Calculated properties

VIr3 (space group Pm-3m) by SOGGA => ΔHf -0.5 eV per atom
TiMnCoGa (space group F-43m) by r²SCAN (remark: doubtful: it includes the strain energy of another functional's geometry) => ΔHf -0.3 eV per atom
Hg2CuTi-type Mn2CoGe by MACE-MPA-0 (machine-learned potential) => ΔHf -0.2 eV per atom
ceria (CeO2) (space group Fm-3m) by HSE => ΔHf -3.7 eV per atom; vs expt.: formation enthalpy = -1090 kJ/mol (298 K)
CdTeSe2 (space group C2/m) by HSE (remark: doubtful: it includes the strain energy of another functional's geometry) => ΔHf -0.2 eV per atom
MgAgHf2Zr2Pd2 (space group P4mm), superlattice period 1 + 1 by HSE (remark: doubtful: it includes the strain energy of another functional's geometry) => ΔHf -0.5 eV per atom
AgInSTe (space group R3m) by HSE (remark: doubtful: it includes the strain energy of another functional's geometry) => ΔHf -0.3 eV per atom
LuLa3O (space group Pm-3m) by r²SCAN => ΔHf -1.2 eV per atom
HfI2Cl (space group Ama2) by optPBE-vdW (remark: doubtful: it includes the strain energy of another functional's geometry) => ΔHf -1.4 eV per atom
SmSc2Pd3 (space group P4/mmm) by GGA-PBEsol => ΔHf -0.8 eV per atom
VWIr4 (space group P2/c), superlattice period 2 + 2 by r2SCAN+D3(BJ) => ΔHf -0.3 eV per atom
Hf4MnFeIr2 (space group P4/nmm), superlattice period 2 + 2 by GGA-PBEsol => ΔHf -0.7 eV per atom
YAuCd (space group P4/mmm) by LAK (remark: doubtful: it includes the strain energy of another functional's geometry) => ΔHf -0.5 eV per atom
LaAg2Al2 (space group I4/mmm) by PET-OMat-S (machine-learned potential) => ΔHf -0.4 eV per atom
TiNbC (space group P-3m1), superlattice period 2 + 2 by MACE-MPA-0 (machine-learned potential) => ΔHf -0.6 eV per atom
Co6NiPt (space group P4/mmm), 1 + 1 superlattice by HSE (remark: doubtful: it includes the strain energy of another functional's geometry) => ΔHf -0.1 eV per atom
Mg2Pd3Au3 (space group Pmm2), superlattice period 1 + 1 by r²SCAN => ΔHf -0.5 eV per atom
Li2PbPH (space group Cmcm) by r2SCAN-L (remark: doubtful: it includes the strain energy of another functional's geometry) => ΔHf -0.3 eV per atom
TiCoGe (space group Pnma) by GGA-PBEsol => ΔHf -0.7 eV per atom
Ti2Zn3Rh3 (space group R-3m), superlattice period 1 + 1 by OFR2 (remark: doubtful: it includes the strain energy of another functional's geometry) => ΔHf -0.4 eV per atom
Mg2RuIrZn2 (space group Amm2), superlattice period 1 + 1 by r²SCAN (remark: doubtful: it includes the strain energy of another functional's geometry) => ΔHf -0.2 eV per atom
rhombohedral BiAlO3 (space group R3c) by MACE-MPA-0 (machine-learned potential) => ΔHf -2.2 eV per atom
MoWSiGe3 (space group Amm2), superlattice period 1 + 1 by r²SCAN => ΔHf -0.1 eV per atom
PtRhCo8 (space group P4/m), superlattice period 1 + 1 by GGA-PBEsol => ΔHf 0.0 eV per atom